Simulation summary

When monoclinic (P21/c) ZrO2 with Lu on 3.12% of the cation sites and Nb on 3.12% of the cation sites (stress-free, one quasi-random Zr30LuNbO64 cell) is calculated with HSE06 (remark: not checked against measurements), the smallest pseudocubic lattice constant is 5.151 Å, the intermediate pseudo-cubic cell parameter is 5.196 Å and the pseudocubic long-axis length is 5.326 Å. We ran HSE06 ΔSCF on r2SCAN+rVV10 geometries on an N atom (bonded to 2 C and Hf, and to Hf of the surface; N-C 1.46 to 1.48 Å, N-Hf 2.34 Å, N-surface Hf 2.38 Å) of intact adsorbed HfCp(NMe2)3 on clean monoclinic HfO2(-111) slab (coverage 0.76 per nm²) (remark: not checked against measurements) and found that its BE(N 1s) − BE(N 1s of N bound to 2 C and one Hf in gas-phase HfCp(NMe2)3) is 0.63 eV. We ran LAK + Boltzmann transport with a constant mean free path on Sc3GaC (Pm-3m) (r2SCAN structure) (remark: not checked against measurements; its Fermi surface is small, so slight doping could change this greatly) and found that its three-axis average of the transverse orbital MR at a field-mean free path product of 100 T nm is 5.1 %, its three-axis average of the transverse orbital MR at a field-mean free path product of 1000 T nm is 190 %, its three-axis-averaged longitudinal orbital magnetoresistance at Bλ = 100 T·nm is 1.2 % and its three-axis-averaged longitudinal orbital magnetoresistance at Bλ = 1000 T·nm is 12 %. We ran HSE06 on Ru on Al's site in CuAu-ordered GaAlAs2 (P-4m2) (an ordered alloy, with the pure elements as reservoirs) (remark: a hybrid suits this metal reservoir poorly; not checked against measurements) and found that its defect formation enthalpy with the Fermi energy at midgap is 2.54 eV, its thermodynamically stable charge state at E_F = E_VBM + E_g/2 is 0.00 e, its formation energy at the VBM for charge state +1 is 1.72 eV, its formation energy at the VBM for charge state 0 is 2.54 eV, its formation energy at the VBM for charge state -1 is 3.82 eV and its formation energy at the VBM for charge state -2 is 5.51 eV. When an O atom (bonded to 2 In and 2 Zn; 3.29 Å from the defect) at interstitial H (charge -1; as a hydroxyl; nearest metals Ga at 2.4 Å, Zn at 2.5 Å, In at 2.5 Å, Zn at 3.0 Å and In at 3.0 Å) in amorphous InGaZnO4 of low density (4.75 g/cm³) is calculated with r2SCAN (remark: not checked against measurements; a learned potential made the glass; it may ionize in a larger cell; metals trap two of the electrons, and in HSE06 such forms are almost never as stable as charge +1; without the cell's charged background, about 0.2 eV higher per unit of positive charge; with the core hole its sign may differ), the initial-state chemical shift of the O 1s binding energy from its mean in the defect-free film is -0.30 eV and the initial-state oxygen 1s core-electron binding energy minus that of the same atom without the defect is -0.20 eV. When β-Mn-type Al2Mo3C (r2SCAN structure) is calculated with PBEsol + Boltzmann transport with a constant mean free path (remark: not checked against measurements), the three-axis average of the transverse orbital MR at a field-mean free path product of 100 T nm is 4.2 %, the three-axis average of the transverse orbital MR at a field-mean free path product of 1000 T nm is 100 %, the three-axis-averaged longitudinal orbital magnetoresistance at Bλ = 100 T·nm is 1.7 % and the three-axis-averaged longitudinal orbital magnetoresistance at Bλ = 1000 T·nm is 24 %. We ran r2SCAN+rVV10 on the reaction Si-O + H2O → Si-OH + H-O of one molecule with one Si-O bond in methylated silica glass (SiCOH) with three Si atoms per methyl group (simulation cell Si30C10O55H30) (at one 1.63 Å bond picked for a low product, with the attacked Si bonded to 3 O and 1 C, and the leaving O to 2 Si at an angle of 151° to the bond) (remark: the glass is a bond-switching model) and found that its zero-point correction ΔE_ZPE for the intact molecule adjacent to the bond before reaction (vs. isolated molecule and pristine glass) is 0.12 eV, its zero-point energy (ZPE) contribution to the transition state energy, referenced to the isolated molecule and the empty glass is -0.01 eV and its ZPE-corrected minus uncorrected reaction energy (both measured from the free gas and the empty glass) is 0.10 eV. We ran HSE06 ΔSCF on r2SCAN+rVV10 geometries on an Al atom (in AlCl; bonded to Cl, and to 2 O and Si of the surface) of reacted AlCl (turned into AlClHO (with OH from the slab, on O and Si)) on α-cristobalite SiO2(101) with 4.9 single silanols per nm² (coverage 0.61 per nm²) (remark: its lab check passed, but had no case like this; its calibration, in a metal, may not carry over; other products may be lower) and found that its Al 2p3/2 core-electron binding energy (CEBE) from the adsorbate-free substrate's vacuum level on a scale anchored to one measured line is 80.17 eV.